CsSrAs (P4/nmm) by r2SCAN meta-GGA => electron effective mass 0.25 mₑ
Fr2PI4Br (I4mm, tetragonal) by DFT (PBEsol) => electron effective mass 0.53 mₑ
Zn3CdSTe3 (Cm, monoclinic) by HSEsol+SOC => electron effective mass 0.13 mₑ
SrZnSO5 (C2/c, monoclinic) by r2SCAN+D3(BJ)-ATM => electron effective mass 0.38 mₑ
Ba2Ga4Te3Se5 (Pm) by r2SCAN+D4 => electron effective mass 0.34 mₑ
Be2Cd3STe4 (R3m) by r2SCAN meta-GGA => electron effective mass 0.19 mₑ
BaCd3Sn2O8 (Pm, monoclinic) by HSE06 hybrid DFT => electron effective mass 0.25 mₑ
Cs2CdZnF6 (Fm-3m, cubic) by GAM => electron effective mass 0.43 mₑ
YIn2GaN4 (Pmm2) by r2SCAN meta-GGA => electron effective mass 0.16 mₑ
YLuF2Cl4 (C2, monoclinic) by DFT-LDA (remark: doubtful) => electron effective mass 2.00 mₑ
Sc2Te2Se (Cc, monoclinic) by OFR2 (remark: doubtful) => electron effective mass 0.82 mₑ
Cd2SrBr6 (P-62m) by AM05 => electron effective mass 0.18 mₑ
HgSbO2I (P21/m) by HSE06 hybrid DFT (remark: doubtful: it relaxed to a cell whose proportions differ from the given one's by over 8%) => electron effective mass 1.19 mₑ
KBiHf2O6 (P4mm, tetragonal) by SOGGA11 => electron effective mass 1.39 mₑ
SrYCuS3 (Cmcm, orthorhombic) by DFT (PBEsol) => electron effective mass 0.69 mₑ
Sr2HgF6 (Immm, orthorhombic) by r2SCAN+D3(BJ)-ATM => electron effective mass 0.72 mₑ
In4GaP3As2 (R3m, rhombohedral) by r2SCAN meta-GGA => electron effective mass 0.05 mₑ
Ca3Zn5O8 (P3m1) by r2SCAN+rVV10 => electron effective mass 0.30 mₑ
Cs4Ag2TaNbSe8 (F222, orthorhombic) by HSE06 hybrid DFT => electron effective mass 2.63 mₑ
Al4AsSb3 (P-4m2, tetragonal) by SCAN => electron effective mass 0.19 mₑ
Cs2AuH (R-3m, rhombohedral) by DFT (PBEsol) => electron effective mass 0.35 mₑ
Cs5AuI4 (I4/mmm, tetragonal) by r2SCAN+D3(BJ)-ATM => electron effective mass 0.59 mₑ
Y3GaAlSb5 (R3m) by HSE06 hybrid DFT => electron effective mass 0.08 mₑ
CaGa2Se4 (P-42m, tetragonal) by DFT (PBEsol) => electron effective mass 0.19 mₑ